Simulation summary

Q: What does r2SCAN+D3(BJ)+SOC give for rhombohedral beryllium mercury zinc sulfide BeHgZn₂S₄ (space group R3m) (remark: doubtful: it includes the strain energy of another functional's geometry)?
A: The energy of formation is -0.83 eV/atom.

Task: estimate the DFT (r2SCAN) result for tetragonal CaY₂Ag₂Au intermetallic (space group I4mm).
Answer: energy of formation -0.53 eV/atom

Task: estimate the hybrid DFT (HSE06) result for hexagonal scandium zinc gallium germanide Sc₃ZnGa₃Ge₂ (space group P-62m) (remark: doubtful: it includes the strain energy of another functional's geometry).
Answer: energy of formation -0.58 eV/atom

Task: estimate the DFT (LDA) result for cubic hafnium titanium carbide Hf₃TiC₄ (space group Pm-3m).
Answer: energy of formation -0.94 eV/atom

Task: estimate the RPA@r2SCAN result for ZnSiO3 (space group R3c).
Answer: energy of formation -2.35 eV/atom
Experimentally, ZnSiO3 (phase not stated) has a formation enthalpy of -1260 kJ/mol (298 K).

Task: estimate the DFT (LDA) result for hexagonal Zr₂PtPdGa₂ intermetallic (space group P-6m2) (remark: doubtful: it includes the strain energy of another functional's geometry).
Answer: energy of formation -0.88 eV/atom

Q: What does DFT (r2SCAN) give for tetragonal LiAgZnSiSe₄ (space group I-4)?
A: The energy of formation is -0.70 eV/atom.

Q: What does DFT (PBEsol) give for tetragonal TiCo₄Cu₃ intermetallic (space group I4/mmm)?
A: The energy of formation is 0.03 eV/atom.

Task: estimate the r2SCAN+SOC result for tetragonal HfPdCuGa₂ intermetallic (space group I-4m2).
Answer: energy of formation -0.38 eV/atom

Q: What does PET-OMAD-S (machine-learned potential) give for tetragonal Zr₆Zn₂AlIn₃ intermetallic (space group I4mm)?
A: The energy of formation is -0.37 eV/atom.

Task: estimate the SG4 result for tetragonal Ca₂AuAl₇ intermetallic (space group P4mm).
Answer: energy of formation -0.33 eV/atom

Task: estimate the MS-PBEl result for rhombohedral Pt₄P₃N₅ (space group R3).
Answer: energy of formation 0.10 eV/atom

Task: estimate the DFT (PBEsol) result for tetragonal barium vanadium oxide Ba₂VO₄ (space group I4/mmm).
Answer: energy of formation -2.78 eV/atom

Q: What does vdW-DF-cx give for Ti2IrB2 (space group P4/mbm) (remark: doubtful: it includes the strain energy of another functional's geometry)?
A: The energy of formation is -1.04 eV/atom.

Task: estimate the DFT (r2SCAN) result for monoclinic AlGaS₂Te (space group Cc).
Answer: energy of formation -0.88 eV/atom

Task: estimate the vdW-DF-cx result for orthorhombic barium magnesium oxide BaMg₃O₄ (space group Cmmm).
Answer: energy of formation -2.54 eV/atom